1. LaPdCd2 in Cmcm, orthorhombic: r2SCAN ⟨q_Bader⟩(La) 1.45 e, ⟨q_Bader⟩(Pd) -0.97 e, ⟨q_Bader⟩(Cd) -0.24 e
2. ordered Hf0.1875Zr0.8125 in Amm2, orthorhombic: r2SCAN ⟨q_Bader⟩(Hf) -0.44 e, ⟨q_Bader⟩(Zr) 0.10 e
3. FeNi12Ga3 in P4/mmm, tetragonal: r2SCAN ⟨q_Bader⟩(Fe) 0.54 e, ⟨q_Bader⟩(Ni) -0.16 e, ⟨q_Bader⟩(Ga) 0.45 e
4. L10 NiCu: r2SCAN ⟨q_Bader⟩(Ni) -0.04 e, ⟨q_Bader⟩(Cu) 0.04 e
5. SrB5O7F3 in Cmc21, orthorhombic: r2SCAN ⟨q_Bader⟩(Sr) 1.73 e, ⟨q_Bader⟩(B) 2.45 e, ⟨q_Bader⟩(O) -1.63 e, ⟨q_Bader⟩(F) -0.86 e
6. KAgCeCl6 in P-31c: r2SCAN+rVV10 ⟨q_Bader⟩(K) 0.87 e, ⟨q_Bader⟩(Ag) 0.66 e, ⟨q_Bader⟩(Ce) 2.22 e, ⟨q_Bader⟩(Cl) -0.63 e
7. EuAgP in P63/mmc, hexagonal: r2SCAN ⟨q_Bader⟩(Eu) 1.39 e, ⟨q_Bader⟩(Ag) -0.21 e, ⟨q_Bader⟩(P) -1.19 e
8. TlIBr4 in C2/c, monoclinic: r2SCAN+rVV10 ⟨q_Bader⟩(Tl) 1.12 e, ⟨q_Bader⟩(I) 0.26 e, ⟨q_Bader⟩(Br) -0.35 e
9. Ba3PaPu2O9 in C2/m, monoclinic: r2SCAN+U ⟨q_Bader⟩(Ba) 1.58 e, ⟨q_Bader⟩(Pa) 2.89 e, ⟨q_Bader⟩(Pu) 2.23 e, ⟨q_Bader⟩(O) -1.34 e
10. Ca3AuSn3Ge2 in P-62m, hexagonal: r2SCAN ⟨q_Bader⟩(Ca) 1.39 e, ⟨q_Bader⟩(Au) -1.10 e, ⟨q_Bader⟩(Sn) -0.19 e, ⟨q_Bader⟩(Ge) -1.24 e
11. C14H6Br2O2 in P-1, triclinic: r2SCAN+rVV10 ⟨q_Bader⟩(C) 0.13 e, ⟨q_Bader⟩(H) 0.11 e, ⟨q_Bader⟩(O) -1.14 e, ⟨q_Bader⟩(Br) -0.07 e
12. Sc4PdPt2 in R-3m: r2SCAN ⟨q_Bader⟩(Sc) 1.60 e, ⟨q_Bader⟩(Pd) -1.30 e, ⟨q_Bader⟩(Pt) -2.54 e
13. Zr6NiIr5 in Immm, orthorhombic: r2SCAN ⟨q_Bader⟩(Zr) 1.67 e, ⟨q_Bader⟩(Ni) -1.06 e, ⟨q_Bader⟩(Ir) -1.79 e
14. ScMnAl in Amm2, orthorhombic: r2SCAN ⟨q_Bader⟩(Sc) 1.41 e, ⟨q_Bader⟩(Mn) -0.90 e, ⟨q_Bader⟩(Al) -0.51 e
15. C9H12N6OS in P-1: r2SCAN+rVV10 ⟨q_Bader⟩(C) 0.69 e, ⟨q_Bader⟩(H) 0.24 e, ⟨q_Bader⟩(O) -1.27 e, ⟨q_Bader⟩(N) -1.30 e, ⟨q_Bader⟩(S) 0.07 e
16. CdUO2(TeO3)2 in C2/m, monoclinic: r2SCAN+rVV10 ⟨q_Bader⟩(Cd) 1.40 e, ⟨q_Bader⟩(U) 3.06 e, ⟨q_Bader⟩(Te) 2.37 e, ⟨q_Bader⟩(O) -1.15 e